Calculations on tetragonal BaSrW2O8 (I-4m2, tetragonal) with DFT (LDA) (remark: doubtful: it includes the strain energy of another functional's geometry) yield a formation energy of -2.91 eV per atom.
Calculations on trigonal WNbC2 (P31m, trigonal) with DFT-HSE06 yield a formation energy of -0.06 eV per atom.
With DFT (LDA), we obtain for MgAg2TiSe4 (I-4) a formation energy of -0.64 eV per atom.
With DFT-HSE06, we obtain for monoclinic Sc2WC2 (C2/c, monoclinic) a formation energy of -0.58 eV per atom.
Calculations on TaWSe3Te (P3m1) with r2SCAN+D3(BJ) yield a formation energy of -0.59 eV per atom.
With DFT-PBEsol, we obtain for rhombohedral Ga5N2P3 (R3m, rhombohedral) a formation energy of -0.24 eV per atom.
Calculations on tetragonal CsAgCl2 with DFT-PBEsol yield a formation energy of -1.27 eV per atom.
With DFT-PBEsol, we obtain for LiCd2InTe3Se (Cm) a formation energy of -0.53 eV per atom.
Calculations on orthorhombic Ti3Ir2ZnGa2Al (Amm2, orthorhombic) with SOGGA11 yield a formation energy of -0.63 eV per atom.
Calculations on Ag5Sn (R32) with mBEEF (remark: doubtful: it includes the strain energy of another functional's geometry) yield a formation energy of -0.03 eV per atom.
Calculations on tetragonal BaAu2ZnGa (I-4m2, tetragonal) with TM yield a formation energy of -0.44 eV per atom.
With r2SCAN+rVV10, we obtain for Cs2Cd3Zr2S8 (P-1) a formation energy of -1.33 eV per atom.
Calculations on ScYSe3 (P21/m) with optB88-vdW (remark: doubtful: it includes the strain energy of another functional's geometry) yield a formation energy of -1.84 eV per atom.
With DFT-PBEsol, we obtain for tetragonal ScAu2Sn (P4/mmm, tetragonal) a formation energy of -0.57 eV per atom.
Calculations on orthorhombic YScPdZn (Amm2, orthorhombic) with DFT-PBEsol yield a formation energy of -0.57 eV per atom.
Calculations on tetragonal Mg2HgZnSe4 (P-4m2, tetragonal) with DFT-HSE06 (remark: doubtful: it includes the strain energy of another functional's geometry) yield a formation energy of -0.99 eV per atom.